According to DFT-PBEsol, tetragonal Li2AgSn2 intermetallic [I41/amd] (wavelength: 633, thickness: 10) has a color coordinate difference a* − b* of 14.
According to DFT (r2SCAN), rhombohedral Zr2PTe2 [R-3m] has a color coordinate difference a* − b* of -5.
According to DFT-PBEsol, cubic Li6Co7Al16 intermetallic [Fm-3m] (wavelength: 633, thickness: 10) has a color coordinate difference a* − b* of 7.
According to DFT (r2SCAN), trigonal Li3Cu2P2 (lithium copper phosphide) [P3m1] has a color coordinate difference a* − b* of 11.
At the DFT (r2SCAN) level, trigonal Li7Zn5Ge3 (lithium zinc germanide) [P3m1] shows a color coordinate difference a* − b* of 2.